Relaxed structures from a DFT study of these cases:
- tricarbonyl(trimethylenemethane)ruthenium adsorbed on a full inhibitor layer of butanethiol (bound by BuSH → C4H9S* + ½ H2; 5.0 per nm²) on Mo(110), with half a layer of O in threefold hollows (2×1)
- the reaction Ru(tmm)(CO)3 → Ru(tmm)(CO)2* + CO* (Ru(tmm)(CO)3 = tricarbonyl(trimethylenemethane)ruthenium) at a full inhibitor layer of butanethiol (bound by BuSH → C4H9S* + ½ H2; 5.0 per nm²) on Mo(110), with half a layer of O in threefold hollows (2×1)
- the reaction [C4H9S]* + Ru(tmm)(CO)3 → [C4H9S]Ru(tmm)(CO)2* + CO (Ru(tmm)(CO)3 = tricarbonyl(trimethylenemethane)ruthenium) at a full inhibitor layer of butanethiol (bound by BuSH → C4H9S* + ½ H2; 5.0 per nm²) on Mo(110), with half a layer of O in threefold hollows (2×1)
- the reaction Ru(tmm)(CO)3 → RuC6H6O2* + CO* (Ru(tmm)(CO)3 = tricarbonyl(trimethylenemethane)ruthenium) at a full inhibitor layer of butanethiol (bound by BuSH → C4H9S* + ½ H2; 5.0 per nm²) on Mo(110), with half a layer of O in threefold hollows (2×1)
- tricarbonyl(trimethylenemethane)ruthenium adsorbed on a full inhibitor layer of butanethiol (bound by BuSH → C4H9S* + ½ H2; 5.0 per nm²), less one molecule per cell, on Mo(110), with half a layer of O in threefold hollows (2×1)
- the reaction Ru(tmm)(CO)3 → RuC6H6O2* + CO* (Ru(tmm)(CO)3 = tricarbonyl(trimethylenemethane)ruthenium) at a full inhibitor layer of butanethiol (bound by BuSH → C4H9S* + ½ H2; 5.0 per nm²), less one molecule per cell, on Mo(110), with half a layer of O in threefold hollows (2×1)
- the reaction [C4H9S]* + Ru(tmm)(CO)3 → [C4H9S]Ru(tmm)(CO)2* + CO (Ru(tmm)(CO)3 = tricarbonyl(trimethylenemethane)ruthenium) at a full inhibitor layer of butanethiol (bound by BuSH → C4H9S* + ½ H2; 5.0 per nm²), less one molecule per cell, on Mo(110), with half a layer of O in threefold hollows (2×1)

They can include metastable forms and reference structures, such as a clean host or a free molecule. Learned potentials proposed many of the starting structures, and made any amorphous part.

A slab (C43H87Mo104O16RuS9), relaxed in r2SCAN+rVV10 with the first 52 atoms held:
260
Lattice="13.7045 0 0 -5.4097 13.2607 0 0 0 32.5" pbc="T T F"
Mo 2.164 0.51 6
Mo 9.016 0.51 6
Mo -0.361 1.53 6
Mo 6.492 1.53 6
Mo 3.967 2.55 6
Mo 10.819 2.55 6
Mo 1.443 3.57 6
Mo 8.295 3.57 6
Mo -1.082 4.59 6
Mo 5.77 4.59 6
Mo 3.246 5.61 6
Mo 10.098 5.61 6
Mo 0.721 6.63 6
Mo 7.573 6.63 6
Mo -1.803 7.65 6
Mo 5.049 7.65 6
Mo 2.525 8.671 6
Mo 9.377 8.671 6
Mo 0 9.691 6
Mo 6.852 9.691 6
Mo -2.525 10.711 6
Mo 4.328 10.711 6
Mo 1.803 11.731 6
Mo 8.655 11.731 6
Mo -0.721 12.751 6
Mo 6.131 12.751 6
Mo 0 0 8.223
Mo 6.852 0 8.223
Mo 4.328 1.02 8.223
Mo 11.18 1.02 8.223
Mo 1.803 2.04 8.223
Mo 8.655 2.04 8.223
Mo -0.721 3.06 8.223
Mo 6.131 3.06 8.223
Mo 3.606 4.08 8.223
Mo 10.459 4.08 8.223
Mo 1.082 5.1 8.223
Mo 7.934 5.1 8.223
Mo -1.443 6.12 8.223
Mo 5.41 6.12 8.223
Mo 2.885 7.14 8.223
Mo 9.737 7.14 8.223
Mo 0.361 8.161 8.223
Mo 7.213 8.161 8.223
Mo -2.164 9.181 8.223
Mo 4.688 9.181 8.223
Mo 2.164 10.201 8.223
Mo 9.016 10.201 8.223
Mo -0.361 11.221 8.223
Mo 6.492 11.221 8.223
Mo -2.885 12.241 8.223
Mo 3.967 12.241 8.223
Mo 2.18 0.494 10.397
Mo -0.368 1.531 10.416
Mo 1.469 3.545 10.422
Mo 8.299 3.566 10.44
Mo 5.763 4.559 10.424
Mo 3.257 5.604 10.398
Mo 0.734 6.633 10.42
Mo 5.079 7.626 10.435
Mo 9.384 8.669 10.446
Mo 6.878 9.684 10.427
Mo 4.346 10.707 10.432
Mo 8.676 11.718 10.407
Mo -0.714 12.736 10.447
Mo 9.054 0.514 10.482
Mo 6.5 1.52 10.484
Mo 3.996 2.539 10.469
Mo 10.832 2.548 10.468
Mo -1.053 4.595 10.486
Mo 10.142 5.627 10.482
Mo 7.592 6.622 10.453
Mo -1.8 7.645 10.457
Mo 2.568 8.672 10.473
Mo 0.035 9.698 10.5
Mo -2.517 10.709 10.459
Mo 1.814 11.719 10.462
Mo 6.169 12.752 10.485
Mo 0.163 -0.001 12.636
Mo 1.759 2.035 12.589
Mo -0.674 3.207 12.62
Mo 3.64 4.122 12.647
Mo 7.912 5.184 12.596
Mo 5.381 6.135 12.609
Mo 2.883 7.225 12.62
Mo 0.406 8.28 12.607
Mo -2.824 12.216 12.624
Mo 4.005 12.366 12.624
Mo 6.827 0.049 12.679
Mo 4.294 1.018 12.69
Mo 8.726 2.057 12.657
Mo 10.484 4.107 12.734
Mo 1.283 5.199 12.657
Mo 9.805 7.105 12.658
Mo 7.255 8.203 12.716
Mo -2.16 9.172 12.704
Mo 4.863 9.249 12.67
Mo 8.96 10.163 12.734
Mo 6.487 11.307 12.65
Mo -0.274 11.278 12.79
Mo 11.413 1.132 12.854
Mo 6.267 3.148 12.897
Mo -1.228 6.196 12.859
Mo 2.419 10.302 12.877
O 0.981 3.498 13.744
O 8.423 0.416 13.809
O 3.28 2.424 13.761
O 9.432 5.492 13.85
O 6.947 6.513 13.799
O 4.498 7.53 13.761
O 1.962 8.552 13.843
O -0.558 9.568 13.844
O -3.125 10.612 13.813
O 8.099 11.663 13.84
O 5.871 1.409 13.889
O -1.61 4.485 13.892
O 5.558 12.634 13.868
S 10.192 2.416 14.486
C 7.364 3.604 14.489
S -2.422 7.505 14.475
S -0.507 1.252 14.64
S 1.3 11.535 14.6
S -1.531 12.721 14.617
S 4.878 4.458 14.665
S 0.549 6.242 14.731
S 8.399 8.85 14.753
S 4.202 10.236 14.8
H -3.762 12.573 15.547
O 7.711 3.85 15.578
H 0.587 4.041 15.721
H 6.712 10.346 15.737
H 4.676 2.385 15.849
H 2.958 8.385 15.756
H 4.695 8.181 15.915
C -2.766 12.364 15.942
H 11.634 0.061 16.038
H 3.201 3.354 15.975
C 3.88 8.898 16.033
H -0.41 10.558 15.969
C 12.7 0.275 16.122
C 4.29 3.387 16.056
C 0.216 5.009 16.059
C 7.635 9.874 16.078
C 0.653 10.737 16.127
H -2.689 11.285 16.09
H 7.81 12.58 16.066
H 8.006 1.09 16.177
H -0.863 4.918 16.184
C -2.801 7.203 16.244
H 1.151 9.766 16.201
H 8.379 10.658 16.247
H 9.423 0.08 16.301
C 9.861 2.189 16.281
H 9.885 6.808 16.27
H -2.103 6.425 16.544
H 9.436 3.14 16.586
C 8.981 1.012 16.665
H 10.856 2.101 16.714
H -3.353 9.212 16.702
H -1.635 8.888 16.886
H 2.652 0.928 17.074
H 1.996 5.578 17.117
C -2.634 8.472 17.064
H 0.502 12.635 17.107
C -2.476 13.139 17.21
H 12.671 2.096 17.273
C 0.919 5.493 17.315
H 6.527 8.45 17.262
C 7.444 9.039 17.336
C 0.928 11.645 17.307
C 13.049 1.072 17.37
C 4.756 3.922 17.394
H 5.848 3.926 17.427
H 8.256 8.31 17.424
C 3.823 9.446 17.446
H 2.005 11.804 17.402
H -1.404 13.134 17.423
H 0.431 1.183 17.451
H 4.441 4.965 17.519
H 3.006 10.163 17.542
H 0.58 6.505 17.566
H 4.741 9.997 17.679
O 11.052 4.64 18.075
H -4.283 12.427 18.113
C 8.813 0.966 18.19
H 2.736 7.744 18.183
H 6.794 1.797 18.268
H 1.081 3.573 18.268
H 11.467 0.089 18.441
H 4.47 2.025 18.37
H 8.036 2.984 18.433
H 4.468 7.631 18.411
C -3.231 12.53 18.386
H 3.096 3.095 18.473
C 4.189 3.072 18.528
C 0.695 4.571 18.508
C 3.622 8.325 18.464
H 6.626 10.654 18.509
H -0.722 10.952 18.494
H 3.116 13.214 18.486
C 12.483 0.445 18.643
O 6.752 6.216 18.643
C -2.828 8.226 18.564
C 7.429 9.913 18.587
H 8.363 10.486 18.618
C 0.361 11.076 18.601
H -2.867 11.509 18.551
H 9.769 1.167 18.681
C 7.774 1.934 18.733
H -0.376 4.441 18.678
C 10.115 4.473 18.724
H 10.002 7.583 18.719
H -1.366 6.636 18.819
H 0.765 10.068 18.754
H 7.644 12.813 18.91
H -3.067 9.18 19.048
C 7.48 5.437 19.068
H -0.736 8.254 19.128
C -1.612 7.61 19.243
H 1.951 1.103 19.517
H 11.835 2.284 19.578
H 2.421 5.303 19.594
C 2.308 0.081 19.667
H 0.314 12.97 19.657
C 12.465 1.422 19.809
H 7.643 1.822 19.81
C 1.36 5.109 19.767
C 0.67 11.947 19.812
C 4.649 3.516 19.907
Ru 8.674 4.226 19.894
H 6.368 8.53 19.881
C 3.461 8.846 19.887
C 7.283 9.123 19.88
H 3.35 0.144 19.988
H -0.236 1.799 20.024
H 5.726 3.387 20.019
H 8.119 8.43 20.006
H 2.56 9.458 19.982
H 1.747 11.997 19.991
H 4.436 4.574 20.077
H 0.902 6.054 20.072
H 4.311 9.469 20.178
H -1.783 7.47 20.313
H -3.679 12.9 20.482
H 1.279 4.411 20.604
H 3.384 8.029 20.607
H 12.079 0.958 20.719
H 4.156 2.944 20.697
H 7.26 9.785 20.749
H 0.199 11.561 20.718
H 10.413 5.729 21.435
C 9.808 3.151 21.517
H 10.875 3.328 21.507
C 9.353 5.504 21.474
H 9.498 2.12 21.655
H 8.706 6.351 21.67
C 7.545 3.975 21.841
C 8.944 4.199 21.945
H 7.159 2.972 21.991
H 6.861 4.785 22.059

A slab (C36H81Mo104O13S9), relaxed in r2SCAN+rVV10 with the first 52 atoms held:
243
Lattice="13.7045 0 0 -5.4097 13.2607 0 0 0 27.5" pbc="T T F"
Mo 2.164 0.51 6
Mo 9.016 0.51 6
Mo -0.361 1.53 6
Mo 6.492 1.53 6
Mo 3.967 2.55 6
Mo 10.819 2.55 6
Mo 1.443 3.57 6
Mo 8.295 3.57 6
Mo -1.082 4.59 6
Mo 5.77 4.59 6
Mo 3.246 5.61 6
Mo 10.098 5.61 6
Mo 0.721 6.63 6
Mo 7.573 6.63 6
Mo -1.803 7.65 6
Mo 5.049 7.65 6
Mo 2.525 8.671 6
Mo 9.377 8.671 6
Mo 0 9.691 6
Mo 6.852 9.691 6
Mo -2.525 10.711 6
Mo 4.328 10.711 6
Mo 1.803 11.731 6
Mo 8.655 11.731 6
Mo -0.721 12.751 6
Mo 6.131 12.751 6
Mo 0 0 8.223
Mo 6.852 0 8.223
Mo 4.328 1.02 8.223
Mo 11.18 1.02 8.223
Mo 1.803 2.04 8.223
Mo 8.655 2.04 8.223
Mo -0.721 3.06 8.223
Mo 6.131 3.06 8.223
Mo 3.606 4.08 8.223
Mo 10.459 4.08 8.223
Mo 1.082 5.1 8.223
Mo 7.934 5.1 8.223
Mo -1.443 6.12 8.223
Mo 5.41 6.12 8.223
Mo 2.885 7.14 8.223
Mo 9.737 7.14 8.223
Mo 0.361 8.161 8.223
Mo 7.213 8.161 8.223
Mo -2.164 9.181 8.223
Mo 4.688 9.181 8.223
Mo 2.164 10.201 8.223
Mo 9.016 10.201 8.223
Mo -0.361 11.221 8.223
Mo 6.492 11.221 8.223
Mo -2.885 12.241 8.223
Mo 3.967 12.241 8.223
Mo 2.188 0.504 10.411
Mo -0.357 1.536 10.418
Mo 1.472 3.552 10.437
Mo 8.315 3.566 10.419
Mo 5.781 4.569 10.407
Mo 3.269 5.608 10.415
Mo 0.732 6.627 10.428
Mo 5.077 7.631 10.421
Mo 6.88 9.688 10.429
Mo 4.342 10.703 10.426
Mo 8.677 11.727 10.418
Mo 9.043 0.507 10.472
Mo 6.5 1.512 10.458
Mo 3.99 2.551 10.467
Mo 10.831 2.552 10.467
Mo -1.057 4.592 10.492
Mo 10.139 5.627 10.481
Mo 7.584 6.613 10.461
Mo -1.8 7.643 10.457
Mo 2.563 8.67 10.478
Mo 9.38 8.669 10.452
Mo 0.026 9.695 10.502
Mo -2.526 10.715 10.467
Mo 1.805 11.713 10.455
Mo -0.718 12.743 10.457
Mo 6.17 12.763 10.491
Mo 0.153 0.041 12.646
Mo 1.779 2.066 12.61
Mo 3.711 4.095 12.638
Mo 7.894 5.116 12.626
Mo 9.796 7.105 12.642
Mo 2.889 7.208 12.631
Mo 0.405 8.267 12.611
Mo 6.496 11.284 12.641
Mo 3.997 12.338 12.604
Mo 6.84 -0.001 12.692
Mo 4.302 1.032 12.72
Mo 8.702 2.075 12.656
Mo 6.269 3.08 12.674
Mo -0.694 3.18 12.651
Mo 10.454 4.107 12.739
Mo 1.281 5.176 12.672
Mo 5.385 6.135 12.655
Mo 7.256 8.211 12.728
Mo -2.176 9.154 12.716
Mo 4.87 9.22 12.652
Mo 8.969 10.176 12.742
Mo -2.826 12.232 12.658
Mo 11.364 1.13 12.802
Mo -0.284 11.254 12.759
Mo -1.233 6.183 12.863
Mo 2.387 10.301 12.866
O 8.452 0.419 13.79
O 5.97 1.464 13.836
O 3.309 2.473 13.802
O 0.97 3.489 13.778
O 7.002 6.514 13.796
O 4.493 7.541 13.801
O 1.959 8.536 13.84
O -0.568 9.56 13.836
O -3.113 10.625 13.837
O 8.089 11.682 13.831
O 5.56 12.647 13.809
O -1.629 4.477 13.889
O 9.396 5.489 13.854
S 5.23 4.427 14.537
S -2.444 7.484 14.476
S 13.081 1.27 14.635
S 10.052 2.56 14.575
S 1.256 11.537 14.61
S 0.529 6.244 14.744
S 4.169 10.302 14.709
S -1.565 12.811 14.659
S 8.38 8.891 14.77
H -3.869 12.758 15.449
H 6.677 10.414 15.69
H 8.076 3.277 15.755
H 3.211 3.918 15.769
H 0.615 4.104 15.84
H 2.792 8.629 15.788
H 6.075 13.157 15.832
H -0.499 10.511 15.871
C -2.897 12.707 15.941
C 4.271 3.902 16.028
H -0.969 4.832 16.004
H 4.507 8.313 15.991
C 3.746 9.095 16.034
C 12.445 0.335 16.099
H 7.863 0.873 16.07
C 8.962 2.72 16.067
C 0.1 5.04 16.067
C 7.566 9.907 16.07
C 0.519 10.791 16.133
H 4.564 2.862 16.192
H 9.796 6.95 16.279
C -2.859 7.249 16.255
H 1.086 9.876 16.321
H 8.314 10.669 16.309
H -2.776 11.691 16.331
H 7.742 12.78 16.264
H -3.158 9.344 16.492
H 9.525 0.711 16.581
H -2.23 6.425 16.595
H 2.251 1.444 16.693
C 8.643 1.354 16.665
H 9.542 3.336 16.762
H -1.532 8.809 16.887
C 2.654 0.485 17.041
H 11.701 2.113 17.047
H 4.2 5.802 17.028
C -2.592 8.552 16.994
H 0.083 12.702 16.981
C 4.598 4.796 17.209
H 6.318 8.522 17.157
H 3.712 0.66 17.269
C 12.366 1.275 17.288
H 5.684 4.91 17.303
C 7.276 9.036 17.286
H 3.052 10.676 17.313
C 0.566 11.769 17.287
C 0.506 5.608 17.416
H 1.588 5.792 17.433
H 8.027 8.242 17.355
C 3.723 9.814 17.368
H -0.353 1.718 17.474
H 1.6 12.03 17.531
H 0.032 6.583 17.576
H 4.714 10.225 17.588
H 6.108 1.669 17.732
H 6.941 3.2 17.993
C 8.219 1.449 18.129
H -4.512 13.045 18.067
C 1.938 0.022 18.308
C 6.888 2.159 18.321
H 0.574 3.674 18.33
H 2.298 8.477 18.271
H -1.171 10.967 18.257
H 10.888 0.138 18.37
H 2.939 4.148 18.417
H 8.156 0.436 18.54
C 4.028 4.223 18.502
H -0.957 4.485 18.525
C 0.127 4.652 18.542
C -2.963 8.502 18.477
C 3.284 8.899 18.505
H 6.552 10.646 18.531
C -0.135 11.207 18.519
C 11.874 0.579 18.554
H 4.39 3.197 18.625
H 3.969 8.045 18.561
H 9.72 8.125 18.584
C 7.281 9.83 18.589
H -3.018 12.343 18.643
H 9 1.961 18.705
H 8.26 10.31 18.704
H 0.332 10.258 18.806
H 7.129 13.001 18.792
H -2.977 9.527 18.864
H -1.995 6.623 18.985
H 1.51 1.979 19.142
C -2.016 7.662 19.319
H -0.996 8.05 19.255
C 1.985 1.041 19.437
H 6.574 2.158 19.367
H -0.562 13.131 19.413
H 11.144 2.374 19.527
H 4.016 6.066 19.648
H 3.015 1.273 19.717
C 11.808 1.532 19.74
C 4.405 5.047 19.725
H 6.017 8.463 19.703
C -0.11 12.177 19.692
H 5.491 5.116 19.825
C 6.989 8.954 19.8
C 3.239 9.624 19.843
H 2.522 10.448 19.811
C 0.561 5.129 19.921
H 7.741 8.169 19.904
H 12.795 1.945 19.963
H 1.641 5.29 19.956
H 0.916 12.384 20.008
H 4.215 10.049 20.088
H 0.079 6.072 20.182
H 1.472 0.671 20.328
H -2.308 7.664 20.371
H 11.44 1.035 20.639
H 4.011 4.609 20.644
H -0.654 11.786 20.554
H 0.307 4.399 20.693
H 2.948 8.958 20.658
H 6.98 9.533 20.726

A slab (C39H78Mo104O16RuS8), relaxed in r2SCAN+rVV10 with the first 52 atoms held:
246
Lattice="13.7045 0 0 -5.4097 13.2607 0 0 0 30" pbc="T T F"
Mo 2.164 0.51 6
Mo 9.016 0.51 6
Mo -0.361 1.53 6
Mo 6.492 1.53 6
Mo 3.967 2.55 6
Mo 10.819 2.55 6
Mo 1.443 3.57 6
Mo 8.295 3.57 6
Mo -1.082 4.59 6
Mo 5.77 4.59 6
Mo 3.246 5.61 6
Mo 10.098 5.61 6
Mo 0.721 6.63 6
Mo 7.573 6.63 6
Mo -1.803 7.65 6
Mo 5.049 7.65 6
Mo 2.525 8.671 6
Mo 9.377 8.671 6
Mo 0 9.691 6
Mo 6.852 9.691 6
Mo -2.525 10.711 6
Mo 4.328 10.711 6
Mo 1.803 11.731 6
Mo 8.655 11.731 6
Mo -0.721 12.751 6
Mo 6.131 12.751 6
Mo 0 0 8.223
Mo 6.852 0 8.223
Mo 4.328 1.02 8.223
Mo 11.18 1.02 8.223
Mo 1.803 2.04 8.223
Mo 8.655 2.04 8.223
Mo -0.721 3.06 8.223
Mo 6.131 3.06 8.223
Mo 3.606 4.08 8.223
Mo 10.459 4.08 8.223
Mo 1.082 5.1 8.223
Mo 7.934 5.1 8.223
Mo -1.443 6.12 8.223
Mo 5.41 6.12 8.223
Mo 2.885 7.14 8.223
Mo 9.737 7.14 8.223
Mo 0.361 8.161 8.223
Mo 7.213 8.161 8.223
Mo -2.164 9.181 8.223
Mo 4.688 9.181 8.223
Mo 2.164 10.201 8.223
Mo 9.016 10.201 8.223
Mo -0.361 11.221 8.223
Mo 6.492 11.221 8.223
Mo -2.885 12.241 8.223
Mo 3.967 12.241 8.223
Mo 2.185 0.493 10.42
Mo 9.037 0.533 10.447
Mo -0.349 1.53 10.428
Mo 1.469 3.541 10.442
Mo 8.325 3.577 10.423
Mo 5.771 4.59 10.416
Mo 3.272 5.614 10.427
Mo 0.73 6.612 10.426
Mo 6.877 9.696 10.428
Mo 4.344 10.716 10.427
Mo 1.82 11.734 10.413
Mo 8.679 11.728 10.431
Mo -0.713 12.735 10.436
Mo 6.512 1.526 10.468
Mo 3.983 2.549 10.471
Mo 10.832 2.558 10.461
Mo -1.06 4.587 10.497
Mo 10.144 5.627 10.484
Mo 7.578 6.624 10.468
Mo -1.804 7.634 10.456
Mo 5.069 7.67 10.46
Mo 2.545 8.669 10.469
Mo 9.383 8.671 10.457
Mo 0.009 9.67 10.458
Mo -2.515 10.701 10.499
Mo 6.155 12.761 10.498
Mo 6.849 0.033 12.634
Mo 1.797 2.058 12.627
Mo 7.902 5.111 12.608
Mo 0.364 8.241 12.615
Mo 4.866 9.224 12.642
Mo 6.492 11.266 12.642
Mo 0.193 0.017 12.671
Mo 4.327 1.045 12.696
Mo 11.32 1.059 12.72
Mo 8.758 2.046 12.678
Mo -0.703 3.148 12.69
Mo 6.27 3.105 12.664
Mo 3.712 4.091 12.652
Mo 1.275 5.148 12.655
Mo 5.382 6.128 12.699
Mo 9.845 7.131 12.664
Mo 2.884 7.181 12.658
Mo 7.272 8.185 12.732
Mo -2.162 9.2 12.701
Mo 2.247 10.261 12.65
Mo -0.181 11.276 12.686
Mo -2.808 12.246 12.685
Mo 3.948 12.272 12.691
Mo 10.448 4.079 12.753
Mo 8.949 10.185 12.757
Mo -1.261 6.174 12.862
O 5.998 1.46 13.808
O 3.34 2.438 13.819
O 0.977 3.487 13.792
O 9.408 5.498 13.819
O 7.023 6.502 13.806
O 4.485 7.603 13.828
O 1.962 8.609 13.77
O -0.512 9.609 13.827
O -3.113 10.63 13.824
O 5.575 12.663 13.797
O 8.375 0.397 13.853
O -1.633 4.473 13.909
O 8.062 11.669 13.857
S 13.006 1.291 14.579
S 5.193 4.483 14.559
S -2.446 7.432 14.609
S 3.689 10.707 14.561
S -1.22 12.576 14.552
S 9.904 2.672 14.723
S 0.553 6.288 14.684
S 8.391 8.867 14.79
H 6.118 9.502 15.402
H 7.606 2.675 15.482
H 1.483 10.425 15.502
H 3.028 4.128 15.576
H 8.365 4.275 15.619
H 6.319 12.859 15.703
C 8.501 3.207 15.807
C 2.374 10.957 15.839
H -2.818 11.323 15.833
H 2.185 12.032 15.826
H 0.522 4.189 15.876
H 10.839 5.486 15.928
C 7.082 9.516 15.916
C 4.035 4.233 15.981
H 9.463 6.599 15.952
C 12.353 0.415 16.063
H 4.581 2.162 16.118
C 0.178 5.195 16.124
C 10.545 6.531 16.057
H 7.348 10.556 16.114
C -1.993 11.974 16.125
H -0.904 5.154 16.237
H 7.239 6.743 16.248
H 5.593 7.264 16.411
H -0.609 10.371 16.405
H -5.028 12.466 16.39
H 3.832 8.653 16.511
H 11.725 1.155 16.559
H 4.1 5.156 16.565
H -2.38 12.87 16.618
H 6.882 0.925 16.681
C 4.434 3.014 16.79
H 2.121 8.459 16.77
H 9.387 0.868 16.861
C 6.553 7.24 16.941
C -0.969 11.239 16.97
C 8.061 13.176 16.954
H 1.953 5.756 17.204
C 7.025 8.671 17.181
C 3.018 8.925 17.193
C 2.834 10.437 17.183
H -0.103 11.885 17.156
H 0.422 0.74 17.256
H 2.451 2.377 17.283
C 8.831 2.912 17.26
H 5.394 3.198 17.287
C 0.867 5.771 17.352
C -2.688 7.133 17.362
H -1.595 7.189 17.394
H -3.055 8.164 17.428
H 9.812 3.339 17.492
H 0.599 6.828 17.469
H 3.761 10.941 17.488
C 8.797 1.422 17.601
C 7.381 0.862 17.653
H 8.011 8.661 17.666
C 3.358 2.68 17.82
H 8.104 3.445 17.886
H 6.341 9.169 17.884
H 2.071 10.709 17.923
H 6.731 11.76 17.887
H 6.123 5.404 18.023
H 1.975 13.074 17.956
H -2.436 10.148 18.095
C 6.43 6.434 18.227
C 7.486 12.493 18.195
H 4.149 0.706 18.257
C -1.562 10.775 18.297
H 6.774 1.413 18.375
O 12.173 2.607 18.419
H 3.095 3.584 18.382
H 9.058 11.03 18.444
H 0.73 3.955 18.495
H 10.904 5.31 18.499
H 9.412 6.218 18.457
C 10.497 6.327 18.549
H 9.281 1.268 18.57
C 0.511 5.018 18.629
H 3.439 7.311 18.582
C 3.287 8.391 18.589
H -0.166 9.141 18.582
C 3.788 1.589 18.791
H -0.57 5.088 18.789
H 7.381 6.388 18.763
H 6.955 13.237 18.798
H 5.698 6.873 18.908
H -1.929 11.64 18.86
H 4.179 8.85 19.025
C 8.555 11.804 19.029
C -0.557 9.999 19.137
H 2.448 8.603 19.258
H 2.964 1.28 19.438
H 4.603 1.936 19.431
H 0.293 10.63 19.413
H -4.385 12.514 19.355
C 11.711 2.62 19.466
H 2.327 5.478 19.726
C 1.244 5.552 19.851
C 10.845 6.964 19.886
H -3.256 7.982 19.944
H 8.134 11.328 19.918
H 1.008 6.606 20.022
H -1.777 7.023 20.026
H -1.006 9.625 20.059
H 5.145 13.14 20.336
O 8.35 4.043 20.536
H 10.429 6.399 20.722
C 9.336 3.513 20.774
H 0.974 5.001 20.753
C 10.108 0.494 21.109
H 9.028 0.455 21.182
Ru 10.945 2.574 21.213
H 12.765 0.374 21.308
C 11.889 4.073 21.934
C 12.27 0.976 22.061
C 10.87 0.79 22.282
O -1.237 4.938 22.411
H 12.888 1.313 22.885
C 10.265 1.728 23.175
H 9.189 1.713 23.296
H 10.835 2.082 24.025
